Simulation summary

orthorhombic AlCr4B4 (Immm) by PBEsol → calculated band gap 0.00 eV
MgGa2SiAs4 (Pmn21), (230) surface by r²SCAN+rVV10 → surface energy 0.76 J/m2